crystal & case & theory & remark & result \\
\hline
subsurface interstitial Cl under the Ru(10-11) surface & 1.5 Cl atoms/nm², most stable site 2.15 to 4.3 Å deep & r²SCAN+rVV10 on rescaled rev-vdW-DF2 geometries & the same calculation in rev-vdW-DF2 missed its lab check on pure metals; metastable, as a structure with a displaced host atom lies over 1 eV lower & E_abs of Cl (gas ref. HCl − 0.5 H2, exothermic negative) 7.17 eV; relative energy vs. surface Cl 9.16 eV \\
oxygen interstitial in the subsurface region of Ti(0001) & 1.9 O atoms/nm², most stable site up to 2.15 Å deep & RPBE on rescaled rev-vdW-DF2 geometries & the same calculation in rev-vdW-DF2 missed its lab check on pure metals; magnetic, but relaxed without spin & O absorption energy relative to H2O(g) − H2(g) (negative if exothermic) -2.21 eV; relative energy vs. surface O 1.08 eV \\
silicon interstitial in the subsurface region of Pd(111) & 1.7 Si atoms/nm², most stable site 2.15 to 4.3 Å deep & RPBE on rescaled rev-vdW-DF2 geometries & the same calculation in rev-vdW-DF2 missed its lab check on pure metals; metastable, as a structure with a displaced host atom lies lower & absorption energy (Si taken from solid Si, negative if exothermic) -1.02 eV; relative energy vs. surface Si 0.15 eV \\
subsurface interstitial C under the Si/Ti-terminated TiSi(210) surface & axes b < c < a, 1.0 C atoms/nm², most stable site up to 2.15 Å deep & r²SCAN+rVV10 on rescaled rev-vdW-DF2 geometries & the same calculation in rev-vdW-DF2 missed its lab check on pure metals; a host atom moved far off its site & E_abs(C) relative to gas-phase CH4 minus 2 H2 (negative = energetically favorable) 2.14 eV; relative energy vs. surface C -0.32 eV \\